Calculated properties

MACE-MPA-0 (machine-learned potential) predicts that BeHgZn2Te2Se2 (P1) has a modulus of rigidity (Hill average) of 23.48 GPa, a modulus of elasticity (Hill average) of 61.06 GPa, a ν (Hill average) of 0.300, a speed of sound (longitudinal, polycrystalline) of 3.716 km/s, an aggregate shear-wave velocity V<sub>S</sub> of 1.985 km/s and a Θ<sub>D</sub> (elastic) of 222.1 K. SevenNet-0 (machine-learned potential) gives orthorhombic Mn<sub>15</sub>Co (Cmmm) (remark: doubtful) a modulus of rigidity (Hill average) of 46.07 GPa, a modulus of elasticity (Hill average) of 130.3 GPa, a ν (Hill average) of 0.414, a speed of sound (longitudinal, polycrystalline) of 6.104 km/s, an aggregate shear-wave velocity V<sub>S</sub> of 2.335 km/s and a Θ<sub>D</sub> (elastic) of 356.2 K. PET-OMAD-S (machine-learned potential) predicts that hexagonal Sr<sub>2</sub>Zn<sub>3</sub>Al (P-6m2) has a modulus of rigidity (Hill average) of 17.58 GPa, a modulus of elasticity (Hill average) of 45.39 GPa, an elastic constant C<sub>11</sub> of 74.19 GPa, an elastic constant C<sub>12</sub> of 31.30 GPa, an elastic constant C<sub>13</sub> of 30.27 GPa and an elastic constant C<sub>33</sub> of 32.12 GPa. PET-OMat-S (machine-learned potential) predicts that rhombohedral Sc<sub>4</sub>AgZn<sub>2</sub>In (R-3m) has a modulus of rigidity (Hill average) of 31.78 GPa, a modulus of elasticity (Hill average) of 83.11 GPa, an elastic constant C<sub>11</sub> of 131.4 GPa, an elastic constant C<sub>12</sub> of 51.04 GPa, an elastic constant C<sub>13</sub> of 34.81 GPa and an elastic constant C<sub>33</sub> of 143.7 GPa. Measurements on InP (F-43m) find a shear modulus of 34 GPa and a Young's modulus of 86 GPa. SevenNet-l3i5 (machine-learned potential) gives hexagonal InP (P6<sub>3</sub>/mmc) a modulus of rigidity (Hill average) of 13.73 GPa, a modulus of elasticity (Hill average) of 38.57 GPa, an elastic constant C<sub>11</sub> of 80.80 GPa, an elastic constant C<sub>12</sub> of 51.69 GPa, an elastic constant C<sub>13</sub> of 55.38 GPa and an elastic constant C<sub>33</sub> of 146.5 GPa. MACE-MPA-0 (machine-learned potential) gives tetragonal Cu<sub>4</sub>NiCd (P4/mmm) (remark: doubtful: it relaxed to a cell whose proportions differ from the given one's by over 8%) a modulus of rigidity (Hill average) of 28.87 GPa, a modulus of elasticity (Hill average) of 79.98 GPa, an elastic constant C<sub>11</sub> of 120.0 GPa, an elastic constant C<sub>12</sub> of 116.2 GPa, an elastic constant C<sub>13</sub> of 107.8 GPa and an elastic constant C<sub>33</sub> of 144.9 GPa. PET-OMat-S (machine-learned potential) predicts that rhombohedral Ta<sub>6</sub>Pd<sub>7</sub> (R-3m) has a modulus of rigidity (Hill average) of 66.71 GPa, a modulus of elasticity (Hill average) of 179.9 GPa, an elastic constant C<sub>11</sub> of 307.2 GPa, an elastic constant C<sub>12</sub> of 155.9 GPa, an elastic constant C<sub>13</sub> of 124.0 GPa and an elastic constant C<sub>33</sub> of 355.9 GPa. PET-MAD-S 1.6 (machine-learned potential) predicts that tetragonal RuTi<sub>4</sub>Al<sub>5</sub> (P4/mmm) has a modulus of rigidity (Hill average) of 73.15 GPa, a modulus of elasticity (Hill average) of 182.3 GPa, an elastic constant C<sub>11</sub> of 216.5 GPa, an elastic constant C<sub>12</sub> of 52.80 GPa, an elastic constant C<sub>13</sub> of 92.06 GPa and an elastic constant C<sub>33</sub> of 171.0 GPa. PET-OMat-S (machine-learned potential) predicts that Pb2FeAsO6 (Fm-3m) (remark: not the ground state) has a modulus of rigidity (Hill average) of 74.92 GPa, a modulus of elasticity (Hill average) of 194.2 GPa, an elastic constant C<sub>11</sub> of 229.3 GPa, an elastic constant C<sub>12</sub> of 123.4 GPa, an elastic constant C<sub>44</sub> of 94.52 GPa and a ν (Hill average) of 0.296. PET-MAD-S 1.6 (machine-learned potential) predicts that rhombohedral Pt<sub>3</sub>AuAs<sub>8</sub> (R-3) has a modulus of rigidity (Hill average) of 69.98 GPa, a modulus of elasticity (Hill average) of 175.3 GPa, an elastic constant C<sub>11</sub> of 205.6 GPa, an elastic constant C<sub>12</sub> of 69.72 GPa, an elastic constant C<sub>13</sub> of 77.11 GPa and an elastic constant C<sub>33</sub> of 204.4 GPa. PET-OMAD-S (machine-learned potential) predicts that orthorhombic V<sub>3</sub>C (Pmmn) has a modulus of rigidity (Hill average) of 103.7 GPa, a modulus of elasticity (Hill average) of 265.9 GPa, a total energy with respect to the Cmcm structure of 55.76 meV/atom, a ν (Hill average) of 0.283, a speed of sound (longitudinal, polycrystalline) of 7.506 km/s and an aggregate shear-wave velocity V<sub>S</sub> of 4.131 km/s. PET-MAD-S 1.6 (machine-learned potential) gives In3AlP2Sb2 (Cm) a modulus of rigidity (Hill average) of 27.24 GPa, a modulus of elasticity (Hill average) of 70.13 GPa, a Γ-point frequency of the computational cell's topmost phonon branch of 393.5 cm⁻¹, an energy relative to the Fmm2 ordering of -18.69 meV/atom, a ν (Hill average) of 0.287 and a Vickers hardness predicted by an empirical model of 4.113 GPa. SevenNet-l3i5 (machine-learned potential) gives tetragonal Co<sub>6</sub>BSnPb (P4/nmm) a modulus of rigidity (Hill average) of 46.79 GPa, a modulus of elasticity (Hill average) of 127.0 GPa, a Γ-point frequency of the computational cell's topmost phonon branch of 652.6 cm⁻¹, an energy relative to the F-43m ordering of 1.813 meV/atom, a ν (Hill average) of 0.357 and a speed of sound (longitudinal, polycrystalline) of 4.519 km/s. MACE-MPA-0 (machine-learned potential) gives monoclinic Ni<sub>3</sub>S (C2/m) a modulus of rigidity (Hill average) of 46.34 GPa, a modulus of elasticity (Hill average) of 124.8 GPa, a ν (Hill average) of 0.346, a speed of sound (longitudinal, polycrystalline) of 5.234 km/s, an aggregate shear-wave velocity V<sub>S</sub> of 2.538 km/s and a Θ<sub>D</sub> (elastic) of 370.8 K. EAM (force field) gives rhombohedral Co<sub>5</sub>Pd<sub>3</sub> (R3m) a modulus of rigidity (Hill average) of 60.97 GPa, a modulus of elasticity (Hill average) of 164.6 GPa, an elastic constant C<sub>11</sub> of 283.8 GPa, an elastic constant C<sub>12</sub> of 141.1 GPa, an elastic constant C<sub>13</sub> of 124.0 GPa and an elastic constant C<sub>33</sub> of 297.5 GPa. PET-OMat-S (machine-learned potential) predicts that cubic Cu<sub>7</sub>Ge (Fm-3m) has a modulus of rigidity (Hill average) of 41.07 GPa, a modulus of elasticity (Hill average) of 110.9 GPa, an elastic constant C<sub>11</sub> of 153.4 GPa, an elastic constant C<sub>12</sub> of 109.1 GPa, an elastic constant C<sub>44</sub> of 62.06 GPa and a ν (Hill average) of 0.351. rigid-ion Morse (force field) predicts that orthorhombic SrGd<sub>2</sub>NiO<sub>5</sub> (Immm) has a modulus of rigidity (Hill average) of 48.79 GPa, a modulus of elasticity (Hill average) of 127.1 GPa, a ν (Hill average) of 0.303, a speed of sound (longitudinal, polycrystalline) of 4.935 km/s, an aggregate shear-wave velocity V<sub>S</sub> of 2.625 km/s and a Θ<sub>D</sub> (elastic) of 361.5 K. PET-OMat-S (machine-learned potential) predicts that trigonal LiRhSe<sub>2</sub> (P-3m1) (at 4 GPa) has a modulus of rigidity (Hill average) of 39.03 GPa, a modulus of elasticity (Hill average) of 101.0 GPa, an elastic constant C<sub>11</sub> of 168.7 GPa, an elastic constant C<sub>12</sub> of 74.22 GPa, an elastic constant C<sub>13</sub> of 56.79 GPa and an elastic constant C<sub>33</sub> of 82.19 GPa. PET-OMAD-S (machine-learned potential) predicts that trigonal InGa<sub>3</sub>P<sub>3</sub>Sb (P3m1) has a modulus of rigidity (Hill average) of 32.19 GPa, a modulus of elasticity (Hill average) of 82.94 GPa, an elastic constant C<sub>11</sub> of 109.9 GPa, an elastic constant C<sub>12</sub> of 50.12 GPa, an elastic constant C<sub>13</sub> of 30.98 GPa and an elastic constant C<sub>33</sub> of 144.3 GPa. PET-OMat-S (machine-learned potential) predicts that orthorhombic In<sub>5</sub>Au<sub>2</sub>SnSb (Imm2) (remark: doubtful: it relaxed to a cell whose proportions differ from the given one's by over 8%) has a modulus of rigidity (Hill average) of 4.01 GPa, a modulus of elasticity (Hill average) of 11.65 GPa, a ν (Hill average) of 0.454, a speed of sound (longitudinal, polycrystalline) of 2.421 km/s, an aggregate shear-wave velocity V<sub>S</sub> of 0.705 km/s and a Θ<sub>D</sub> (elastic) of 79.12 K. PET-OMat-S (machine-learned potential) gives LaZn4Ga2 (Cmmm) a modulus of rigidity (Hill average) of 38.39 GPa, a modulus of elasticity (Hill average) of 97.12 GPa, a ν (Hill average) of 0.265, a speed of sound (longitudinal, polycrystalline) of 4.170 km/s, an aggregate shear-wave velocity V<sub>S</sub> of 2.359 km/s and a Θ<sub>D</sub> (elastic) of 295.0 K. PET-OMAD-S (machine-learned potential) predicts that tetragonal HfZr<sub>2</sub>Ag<sub>3</sub> (I4/mmm) has a modulus of rigidity (Hill average) of 32.79 GPa, a modulus of elasticity (Hill average) of 89.39 GPa, an elastic constant C<sub>11</sub> of 138.0 GPa, an elastic constant C<sub>12</sub> of 77.45 GPa, an elastic constant C<sub>13</sub> of 102.1 GPa and an elastic constant C<sub>33</sub> of 155.8 GPa. rev-vdW-DF2 gives SnSe2 (R-3m) a modulus of rigidity (Hill average) of 15.25 GPa, a modulus of elasticity (Hill average) of 38.71 GPa, an elastic constant C<sub>11</sub> of 95.33 GPa, an elastic constant C<sub>12</sub> of 24.97 GPa, an elastic constant C<sub>13</sub> of 12.87 GPa and an elastic constant C<sub>33</sub> of 22.63 GPa. DFT-PBEsol predicts that cubic KBaAs (F-43m) (on the lattice of KBaSb) has a modulus of rigidity (Hill average) of 8.13 GPa, a modulus of elasticity (Hill average) of 19.75 GPa, an elastic constant C<sub>11</sub> of 32.14 GPa, an elastic constant C<sub>12</sub> of 1.20 GPa and an elastic constant C<sub>44</sub> of 5.13 GPa. MACE-MPA-0 (machine-learned potential) gives orthorhombic AuPdNiGa (Pmmm) a modulus of rigidity (Hill average) of 51.91 GPa, a modulus of elasticity (Hill average) of 139.1 GPa, a ν (Hill average) of 0.340, a speed of sound (longitudinal, polycrystalline) of 4.172 km/s, an aggregate shear-wave velocity V<sub>S</sub> of 2.054 km/s and a Θ<sub>D</sub> (elastic) of 281.1 K. MACE-MPA-0 (machine-learned potential) gives Ru2Ga2Ge (P-3m1) a modulus of rigidity (Hill average) of 44.54 GPa, a modulus of elasticity (Hill average) of 120.4 GPa, an elastic constant C<sub>11</sub> of 189.7 GPa, an elastic constant C<sub>12</sub> of 104.0 GPa, an elastic constant C<sub>13</sub> of 99.07 GPa and an elastic constant C<sub>33</sub> of 234.2 GPa. DFT-PBEsol gives NaSc2BiO6 (R3) a modulus of rigidity (Hill average) of 57.02 GPa, a modulus of elasticity (Hill average) of 148.1 GPa, an elastic constant C<sub>11</sub> of 215.8 GPa, an elastic constant C<sub>12</sub> of 103.4 GPa and an elastic constant C<sub>13</sub> of 73.45 GPa. SevenNet-0 (machine-learned potential) predicts that monoclinic Pd<sub>8</sub>AgAu (P2/m) has a modulus of rigidity (Hill average) of 39.26 GPa, a modulus of elasticity (Hill average) of 108.7 GPa, a ν (Hill average) of 0.384, a speed of sound (longitudinal, polycrystalline) of 4.161 km/s, an aggregate shear-wave velocity V<sub>S</sub> of 1.805 km/s and a Θ<sub>D</sub> (elastic) of 241.2 K. PET-OMAD-S (machine-learned potential) gives orthorhombic AgCu<sub>3</sub> (Pmmn) a modulus of rigidity (Hill average) of 32.13 GPa, a modulus of elasticity (Hill average) of 89.56 GPa, a ν (Hill average) of 0.394, a speed of sound (longitudinal, polycrystalline) of 4.333 km/s, an aggregate shear-wave velocity V<sub>S</sub> of 1.814 km/s and a Θ<sub>D</sub> (elastic) of 261.9 K. MACE-MPA-0 (machine-learned potential) predicts that monoclinic In<sub>2</sub>Al<sub>4</sub>PSb<sub>5</sub> (Cm) has a modulus of rigidity (Hill average) of 23.59 GPa, a modulus of elasticity (Hill average) of 61.23 GPa, a ν (Hill average) of 0.298, a Vickers hardness predicted by an empirical model of 3.562 GPa, a speed of sound (longitudinal, polycrystalline) of 4.270 km/s and an aggregate shear-wave velocity V<sub>S</sub> of 2.292 km/s. MACE-MPA-0 (machine-learned potential) predicts that orthorhombic Mo<sub>2</sub>Co<sub>3</sub>Al (Cmmm) has a modulus of rigidity (Hill average) of 73.61 GPa, a modulus of elasticity (Hill average) of 199.3 GPa, a ν (Hill average) of 0.354, a speed of sound (longitudinal, polycrystalline) of 6.127 km/s, an aggregate shear-wave velocity V<sub>S</sub> of 2.913 km/s and a Θ<sub>D</sub> (elastic) of 419.0 K. PET-OMAD-S (machine-learned potential) predicts that tetragonal Sc<sub>2</sub>MoO<sub>6</sub> (I-42m) has a modulus of rigidity (Hill average) of 54.03 GPa, a modulus of elasticity (Hill average) of 145.0 GPa, an elastic constant C<sub>11</sub> of 191.7 GPa, an elastic constant C<sub>12</sub> of 148.5 GPa, an elastic constant C<sub>13</sub> of 109.8 GPa and an elastic constant C<sub>33</sub> of 254.8 GPa.